Computed values

| formula | case | theory | remark | result |
|---|---|---|---|---|
| dissociation of adsorbed Ru(CH2CCH2) into Ru* and CH2CCH2* on Ru(0001) | - | RPBE//rev-vdW-DF2 | this method puts whole depositions too far uphill | reaction energy E_rxn, non-interacting separate adsorbates -0.09 eV |
| acac adsorbed on Al/Sc-terminated Al3Sc(111) | acac: acetylacetonate | rev-vdW-DF2 | this method missed its lab check | E_form (ref. CH4(g), H2O(g), H2(g)) 2.90 eV |
| Ti solute at the Σ11 (332)/[1-10] symmetrical tilt grain boundary of bcc Mo | one solute atom per 0.93 nm² | PBEsol | the same calculation in r2SCAN missed its lab check | ΔE_seg for the most stable segregation site, bulk Mo substitutional reference (negative = attractive) 0.13 eV |
| Ga1 Sb1 | substitutional Mg impurity at the Ga site (Mg_Ga), charge -1, no free-carrier scattering | PBEsol (partly with r2SCAN force constants) + T-matrix and Boltzmann transport | the same calculation in r2SCAN missed its lab check on dopants that give free carriers; the defect's scattering is probably a little low; the host's gap nearly or wholly closes in this functional | phononic thermal conductivity at 300 K with 1 × 10¹⁷ defects per cubic centimeter 29.9 W/m·K; lattice thermal conductivity κL (300 K, 1e18 defects/cm³) 29.5 W/m·K; phonon contribution to the thermal conductivity at 300 K with 1 × 10¹⁹ defects per cm³ 26.5 W/m·K; κph (T = 300 K, N_def = 1 × 10²⁰ cm⁻³) 17.2 W/m·K; lattice thermal conductivity (LTC) with 1 × 10^21 defects/cm^3 at T = 300 K 7.85 W/m·K |
| MnP-type NiSi | diffusion of the Al_Ni-V_Ni complex, path: the lowest for long-range travel along one line | PBEsol | a rival form or path lies close; not checked against measurements | lowest eigenvalue of the saddle-point elastic dipole tensor relative to the orientation-averaged ground state (positive for lattice expansion) -0.8 eV; ΔP2 (ΔP1 ≤ ΔP2 ≤ ΔP3), principal values of the saddle-point elastic dipole minus the orientation-averaged ground-state dipole, positive = expansive 7.7 eV; largest principal value of the saddle-point elastic dipole tensor relative to the orientationally averaged ground-state dipole tensor (positive for lattice expansion) 16.4 eV |
| melt-quenched amorphous InGaZnO4 (quench rate 270 K/ps) | O atom (neighbours Ga at 1.91 Å (which has 5 O), Ga at 1.91 Å (5 O), In at 2.20 Å (5 O); 3.59 Å from the defect) at an O vacancy holding one H (charge -1; as H on metal; the missing O was bonded to 2 In and 1 Ga; nearest metals Zn at 1.5 Å, In at 1.9 Å, Zn at 2.1 Å, Zn at 2.6 Å and Ga at 3.0 Å) | r2SCAN ΔSCF | not checked against measurements; a learned potential made the glass; metals trap two of the electrons, and in HSE06 such forms are almost never as stable as charge +1; includes a lasting rearrangement of the glass; without the cell's charged background, about 0.2 eV higher per unit of positive charge | O 1s core-level shift (CLS) from the mean O binding energy in the pristine film -0.24 eV |
| Σ9 (221)[1-10] symmetric tilt grain boundary in fluorite CoSi2 | - | r²SCAN | - | closest Co-Co approach 2.78 Å; closest Co-Si approach 2.17 Å; closest Si-Si approach 2.36 Å |
| 8-formula-unit CaTiO3 perovskite supercell with 7 Hf substituted for Ti | one quasi-random cell, stress-free, space group P-1, pseudocubic axes a ≤ b ≤ c, single domain at 0 K and fixed strain | r2SCAN+rVV10 with PBEsol's Born charges and ε∞ | not checked against measurements; r2SCAN+rVV10 overestimates undoped CaTiO3's permittivity | large-signal εr (E ∥ a, ±1 MV/cm) 46.3; induced polarization along the a axis at E = 1 MV/cm 4.01 μC/cm²; stored energy density at 1 MV/cm along a 1.98 J/cm³ |